Computed values

compound; symmetry; system; functional; remark; result
orthorhombic calcium titanium trioxide; Pnma; substitutional N impurity at the O site (NO), Wyckoff 8d, x = 0.21, y = 0.54, z = 0.71; HSE; "further charges may be stable; By its imaginary polar vibration the perfect crystal would distort at 0 K, and these numbers are for the undistorted form"; "(3+/-) CTL above the VBM 2.03 eV; (3+/-) CTL below the CBM 1.90 eV"
2H-copper(I) aluminate; -; O vacancy (VO); HSE; further charges may be stable; "(2+/+) CTL above the VBM 0.29 eV; (2+/+) CTL below the CBM 3.20 eV; (+/0) CTL above the VBM 0.96 eV; (+/0) CTL below the CBM 2.54 eV"
thortveitite-type scandium pyrosilicate; -; substitutional P impurity at the Si site (PSi); DD-RSH-CAM; -; "(+/-) CTL above the VBM 7.18 eV; (+/-) CTL below the CBM 1.52 eV"
SrCa5S6; C2/m; substitutional La impurity at the Ca site (LaCa), 4g site at (0, 0.33, 0); r2SCAN with HSE06 band edges; further charges may be stable; "(+/0) CTL above the VBM 3.38 eV; (+/0) CTL below the CBM 0.05 eV"
Li8N2Se; I41md; Si on N's site; HSE; further charges may be stable; "(3+/0) CTL above the VBM 1.47 eV; (3+/0) CTL below the CBM 1.54 eV; (0/-) CTL above the VBM 2.10 eV; (0/-) CTL below the CBM 0.90 eV"
BiSnSbO6; P312; Al on Sn's site; r2SCAN with HSE06 band edges; further charges may be stable; "(0/-) CTL above the VBM 0.26 eV; (0/-) CTL below the CBM 3.19 eV"
CdSiAsP; I2_12_12_1; substitutional Nb impurity at the Si site (NbSi); r2SCAN with HSE06 band edges; -; "(+/0) CTL above the VBM 0.72 eV; (+/0) CTL below the CBM 1.13 eV; (0/-) CTL above the VBM 1.48 eV; (0/-) CTL below the CBM 0.37 eV"
Hg2ZnS3; Cmc21; S on Hg's site; HSE; further charges may be stable; "(2+/+) CTL above the VBM 0.16 eV; (2+/+) CTL below the CBM 1.10 eV; (+/0) CTL above the VBM 0.52 eV; (+/0) CTL below the CBM 0.74 eV"
MgO; Fm-3m; N on O's site next to a vacancy of Mg; HSE; "N_O–v_Mg(+3) can rearrange into a lower defect; N_O–v_Mg can rearrange into a lower defect"; "(3+/+) CTL above the VBM 1.01 eV; (3+/+) CTL below the CBM 5.53 eV"
Ca3Al2N4; C2/c; N on Al's site; r2SCAN with HSE06 band edges; -; "(2+/0) CTL above the VBM 1.28 eV; (2+/0) CTL below the CBM 2.47 eV; (0/-) CTL above the VBM 1.87 eV; (0/-) CTL below the CBM 1.88 eV; (-/2-) CTL above the VBM 1.95 eV; (-/2-) CTL below the CBM 1.79 eV"
Ga3O3(PO4); R3m; O interstitial (O_i); DD-RSH-CAM; further charges may be stable; "(2+/+) CTL above the VBM 1.66 eV; (2+/+) CTL below the CBM 5.77 eV; (+/0) CTL above the VBM 3.30 eV; (+/0) CTL below the CBM 4.13 eV; (0/2-) CTL above the VBM 4.67 eV; (0/2-) CTL below the CBM 2.76 eV"
HgCd2SeS2; Cmc2_1; Cd vacancy (VCd); HSE; further charges may be stable; "(4+/2+) CTL above the VBM 0.05 eV; (4+/2+) CTL below the CBM 1.34 eV; (2+/0) CTL above the VBM 0.67 eV; (2+/0) CTL below the CBM 0.73 eV; (0/2-) CTL above the VBM 0.86 eV; (0/2-) CTL below the CBM 0.53 eV"
cubic yttrium(III) oxide; Ia-3; F-Zr pair (FO–ZrY); r²SCAN; -; "(2+/+) CTL above the VBM 3.76 eV; (+/0) CTL above the VBM 3.96 eV; (0/-) CTL above the VBM 4.51 eV; (-/2-) CTL above the VBM 4.80 eV"
bismuth orthogermanate; I-43d; Ge on the Bi site (GeBi); r2SCAN with HSE06 band edges; -; "(+/0) CTL above the VBM 2.07 eV; (+/0) CTL below the CBM 2.89 eV; (0/-) CTL above the VBM 2.16 eV; (0/-) CTL below the CBM 2.79 eV"
Pr5Si2O8(SeO3)3F; P-1; O vacancy (VO), Wyck. 2i, x/a = 0.35, y/b = 0.69, z/c = 0.32; r2SCAN with HSE06 band edges; "further charges may be stable; 4f levels left out"; "(2+/0) CTL above the VBM 3.54 eV; (2+/0) CTL below the CBM 2.04 eV"
Rb2CuTaSe4; Fddd; Se interstitial (Se_i); r2SCAN+rVV10 with HSE06 band edges; -; "(+/0) CTL above the VBM 0.33 eV; (+/0) CTL below the CBM 2.58 eV; (0/-) CTL above the VBM 2.33 eV; (0/-) CTL below the CBM 0.58 eV; (-/2-) CTL above the VBM 2.86 eV; (-/2-) CTL below the CBM 0.05 eV"
Lu2SiO5; P21/c; As on Si's site; HSE; -; "(+/-) CTL above the VBM 3.78 eV; (+/-) CTL below the CBM 2.56 eV"
Lu3B5O12; Pmna; substitutional N impurity at the O site (NO), 4g site at (0.25, 0.66, 0.25); r2SCAN with HSE06 band edges; further charges may be stable; "(0/-) CTL above the VBM 2.04 eV; (0/-) CTL below the CBM 5.13 eV"
InGaZnO4; P2/m; Mg on Zn's site next to interstitial F, an ordered alloy; HSE; Mg_Zn–F_i can rearrange into a lower defect; "(0/-) CTL above the VBM 0.89 eV; (0/-) CTL below the CBM 2.09 eV"
Ru3Al2Si3; P-1; Al vacancy (VAl), Wyck. 2i, x/a = 0.42, y/b = 0.67, z/c = 0.06; r2SCAN with HSE06 band edges; -; "(0/-) CTL above the VBM 0.00 eV; (0/-) CTL below the CBM 0.60 eV; (-/2-) CTL above the VBM 0.01 eV; (-/2-) CTL below the CBM 0.59 eV; (2-/3-) CTL above the VBM 0.02 eV; (2-/3-) CTL below the CBM 0.58 eV"
Sc2Se2S; C2/m; substitutional Mg impurity at the Sc site (MgSc), 2d site at (0, 0.5, 0.5); r2SCAN with HSE06 band edges; -; "(0/-) CTL above the VBM 0.01 eV; (0/-) CTL below the CBM 1.52 eV"
karrooite (magnesium dititanate); Cmcm; O vacancy (VO), Wyckoff site 8f, x = 0, y = 0.05, z = 0.11; DD-RSH-CAM; further charges may be stable; "(2+/+) CTL above the VBM 4.06 eV; (2+/+) CTL below the CBM 1.87 eV; (+/0) CTL above the VBM 5.69 eV; (+/0) CTL below the CBM 0.24 eV"
Ba2Ti4O9F2; C2/m; interstitial O; r2SCAN with HSE06 band edges; further charges may be stable; "(3+/0) CTL above the VBM 0.86 eV; (3+/0) CTL below the CBM 3.25 eV; (0/2-) CTL above the VBM 2.51 eV; (0/2-) CTL below the CBM 1.60 eV"
PdGeS3; C2/m; Pd on the Ge site (PdGe); r2SCAN+rVV10 with HSE06 band edges; -; "(+/0) CTL above the VBM 0.45 eV; (+/0) CTL below the CBM 1.78 eV; (0/-) CTL above the VBM 1.13 eV; (0/-) CTL below the CBM 1.09 eV; (-/2-) CTL above the VBM 1.94 eV; (-/2-) CTL below the CBM 0.29 eV"